Simulation summary

SevenNet-l3i5 (machine-learned potential) run on cubic Cs2AgPbF6 (Fm-3m) finished: volume = 20.7 Å³ per atom
SOGGA run on Li2MgHgBi2 (P-4m2) finished: elastic constant C44 = 15.50 GPa, Poisson's ratio (Hill average) = 0.320, longitudinal speed of sound in a polycrystal = 2.816 km/s, transverse speed of sound in a polycrystal = 1.449 km/s, elastic Debye temperature = 163.4 K
PET-OMAD-S (machine-learned potential) run on rhombohedral NbTi2C2 (R-3m) (remark: doubtful: the cell is unstable against strain in DFT) finished: elastic constant C44 = 55.58 GPa, Poisson's ratio (Hill average) = 0.277, longitudinal speed of sound in a polycrystal = 7.105 km/s, transverse speed of sound in a polycrystal = 3.946 km/s, elastic Debye temperature = 568.6 K
PBEsol run on monoclinic Ta2TiN3 (Cm) finished: formation energy = -1.42 eV per atom
vdW-DF-cx run on monoclinic ordered Au2ZrSe1.5S1.5 (Cm) (remark: doubtful: it includes the strain energy of another functional's geometry) finished: formation energy = -0.65 eV per atom
PBEsol run on tetragonal WNi6In (P4/mmm) finished: formation energy = -0.12 eV per atom
vdW-DF-cx run on trigonal WAlN2 (P3m1) finished: density of states within about 0.2 eV of the Fermi level = 0.666 states/eV per atom, mean Fermi velocity = 2.424 10⁵ m/s
r2SCAN run on monoclinic ordered In0.25Ga0.75As0.25Sb0.75 (Pm) finished: density = 5.499 g/cm³, mean distance to the nearest neighbour = 2.592 Å, lattice constant a = 7.512 Å, lattice constant b = 4.328 Å, lattice constant c = 7.525 Å, β of the conventional cell = 109.4 °
MACE-MPA-0+D3(BJ) (machine-learned potential) run on monoclinic Sb2O2Se (P2_1/m) finished: volume = 21.2 Å³ per atom
PBEsol run on tetragonal Ca2IrCdC (P4/mmm) (remark: without LO-TO splitting) finished: highest zone-center phonon = 759 cm⁻¹
HSE06 run on tetragonal Hf2MnRh (P4/mmm) (remark: without LO-TO splitting) finished: highest zone-center phonon = 255 cm⁻¹
PBEsol run on BaCd2 (P6/mmm) finished: lowest optical phonon at the zone centre (negative if imaginary) = 74.84 cm⁻¹